- trigonal Al8Pb3In [P-3m1]: MACE-MPA-0 (machine-learned potential) shear modulus (Hill average) 5.83 GPa, Young's modulus (Hill average) 16.77 GPa, elastic constant C11 51.74 GPa, elastic constant C12 40.58 GPa, elastic constant C13 40.39 GPa, elastic constant C33 52.44 GPa